DFT results

compound  case  functional  remark  result
V_O with H and F added, near the amorphous Al2O3/amorphous InGaZnO4 interface  a-InGaZnO4 side of interface 1, d = 2.4 Å  r²SCAN  one site in one model; this method missed its lab check  oxygen-hydrogen bond length, charge state +2 0.998 Å; harmonic wavenumber of the O-H stretching vibration for charge state +2 3076 cm^-1; fundamental O-H stretch frequency (anharmonic), charge state +2 2688 cm^-1; harmonic O-D stretching-mode wavenumber in the +2 charge state 2239 cm^-1; anharmonic ν(O-D), q = +2 2039 cm^-1
V_O with added H near the a-HfO2/a-In2O3 interface  a-In2O3 side of interface 1, d = 2.4 Å  r²SCAN  one site in one model; the passivant doesn't stay bonded at the defect; this method missed its lab check  oxygen-hydrogen bond length, charge state +3 0.973 Å; harmonic wavenumber of the O-H stretching vibration for charge state +3 3625 cm^-1; fundamental O-H stretch frequency (anharmonic), charge state +3 3434 cm^-1; harmonic O-D stretching-mode wavenumber in the +3 charge state 2639 cm^-1; anharmonic ν(O-D), q = +3 2537 cm^-1